First-principles data

r2SCAN predicts that TaNb₂Rh in Ama2, No. 40 has a states at Fermi level with spin-orbit coupling of 0.49 per eV per atom and a cohesive energy with spin-orbit coupling of 6.70 eV/atom.
r2SCAN predicts that YWGe₃ in P6₃/mmc, No. 194 has a states at Fermi level with spin-orbit coupling of 0.23 per eV per atom.
r2SCAN gives Mg₆Sn₅Bi in Immm, No. 71 a states at Fermi level with spin-orbit coupling of 0.41 per eV per atom.
r2SCAN gives NiAuSb4 in P21/c a states at Fermi level with spin-orbit coupling of 0.50 per eV per atom.
r2SCAN+U predicts that GdYb₂VO₆ in C2/m, No. 12 has a states at Fermi level with spin-orbit coupling of 1.07 per eV per atom.
r2SCAN gives CoCuSn4 in P4/mmm a states at Fermi level with spin-orbit coupling of 0.31 per eV per atom.
r2SCAN+rVV10 predicts that Sr₄AuBi₂Sb₂ in C2/m, No. 12 has a states at Fermi level with spin-orbit coupling of 0.11 per eV per atom.
r2SCAN predicts that Pt₃Cu₃Ga₂ in Pmmm, No. 47 has a states at Fermi level with spin-orbit coupling of 0.23 per eV per atom.
r2SCAN predicts that PuGe3 in Pm-3m has a states at Fermi level with spin-orbit coupling of 0.84 per eV per atom.
r2SCAN gives BaPtZnGe2 in I-4m2 a states at Fermi level with spin-orbit coupling of 0.39 per eV per atom.
r2SCAN gives La₂PdPt₃Ge₄ in P4̄m2, No. 115 a states at Fermi level with spin-orbit coupling of 0.51 per eV per atom.
r2SCAN predicts that LaIrC₂ in Amm2, No. 38 has a states at Fermi level with spin-orbit coupling of 0.15 per eV per atom and a cohesive energy with spin-orbit coupling of 6.75 eV/atom.
r2SCAN gives CsPo₂O₆ in Fd3̄m, No. 227 a states at Fermi level with spin-orbit coupling of 0.05 per eV per atom.
r2SCAN gives SrPd₂SnSi in P4/nmm, No. 129 a states at Fermi level with spin-orbit coupling of 0.47 per eV per atom.
r2SCAN predicts that TaNbRu₂ in P4/mmm, No. 123 has a states at Fermi level with spin-orbit coupling of 0.82 per eV per atom and a cohesive energy with spin-orbit coupling of 6.85 eV/atom.
r2SCAN+rVV10 predicts that Y₈AuSb₃Te₄ in R3̄m, No. 166 has a states at Fermi level with spin-orbit coupling of 0.46 per eV per atom.
r2SCAN gives Hf2Ir in Fd-3m a states at Fermi level with spin-orbit coupling of 0.89 per eV per atom and a cohesive energy with spin-orbit coupling of 6.93 eV/atom.
r2SCAN predicts that FePt₃O₈ in P6₃mc, No. 186 has a states at Fermi level with spin-orbit coupling of 0.20 per eV per atom and a cohesive energy with spin-orbit coupling of 4.32 eV/atom.
r2SCAN gives Mg₄SnBi in C2/m, No. 12 a states at Fermi level with spin-orbit coupling of 0.37 per eV per atom.
r2SCAN+rVV10 gives CsCe₂Te₆ in Amm2, No. 38 a states at Fermi level with spin-orbit coupling of 0.71 per eV per atom.
r2SCAN+rVV10 predicts that La2InBi5 in Cmmm has a states at Fermi level with spin-orbit coupling of 0.55 per eV per atom.
r2SCAN gives Cs2Pt3PaO12 in R-3m a states at Fermi level with spin-orbit coupling of 0.46 per eV per atom.
r2SCAN predicts that Ca2RhPt3Sn4 in P-4m2 has a states at Fermi level with spin-orbit coupling of 0.45 per eV per atom.
r2SCAN gives TiPdPt in Pnma, No. 62 a states at Fermi level with spin-orbit coupling of 0.56 per eV per atom.